1. TiSn9O20 in C2/m, niobium-for-titanium substitution: r2SCAN with HSE06 band edges (remark: further charges may be stable) unpaired electrons (charge +1) 0.00, unpaired electrons (charge 0) 1